{"compound": "SnMnS4", "space_group": "No. 10", "system": "[010]–[001] shear strain: +3%", "method": "PBEsol+DMFT", "max. long-lived d moment (PM state) [μB]": 3.104, "largest unscreened (instantaneous) d-shell local moment [μB]": 3.343}
{"compound": "N2H8AtCl", "space_group": "No. 216", "method": "HSE06 hybrid DFT", "calculated E_gap [eV]": 4.6}
{"compound": "ScNiCoIn", "space_group": "F-43m", "method": "r2SCAN meta-GGA", "min. optical phonon freq. at Γ (imag. as negative) [cm^-1]": 159.4}
{"compound": "ordered CaCuAs0.5Sb0.5", "space_group": "No. 187", "system": "(10-10) plane strained biaxially by +2.4%", "method": "MACE-MPA-0 (machine-learned potential)", "min. optical phonon freq. at Γ (imag. as negative) [cm^-1]": 60.17}
{"compound": "ScCd2Ge", "space_group": "No. 123", "method": "DFT (PBEsol)", "remark": "doubtful", "average Fermi velocity [10⁵ m/s]": 7.128}
{"compound": "Mg2SiGeSe6", "space_group": "R3", "method": "PET-OMAD-S (machine-learned potential)", "formation enthalpy [eV/atom]": -0.6}
{"compound": "Ba2CaTa2O8", "space_group": "R-3m", "method": "DFT (PBEsol)", "calculated E_gap [eV]": 4.2}
{"compound": "MoRe2S5Te", "space_group": "No. 8", "method": "optB86b-vdW", "density of states within about 0.4 eV of the Fermi energy [states/eV per atom]": 0.448}
{"compound": "AgTiZr", "space_group": "No. 107", "method": "PBEsol+DMFT", "max. long-lived d moment (PM state) [μB]": 0.133, "largest unscreened (instantaneous) d-shell local moment [μB]": 1.662, "quasiparticle mass renormalization": 1.113}
{"compound": "Si3CGe2", "space_group": "I-4m2", "system": "-3.6% uniaxial strain along [110]", "method": "DFT (PBEsol)", "remark": "without LO-TO splitting", "top zone-centre optical mode [cm^-1]": 581}
{"compound": "ordered In0.5Al0.5S", "space_group": "No. 46", "method": "OFR2", "calculated E_gap [eV]": 1.2}
{"compound": "ordered ZnSn0.5Si0.5As2", "space_group": "No. 121", "method": "HISS", "calculated direct band gap [eV]": 1.159, "hole effective mass m_h* harmonically averaged over directions [m_e]": 0.173}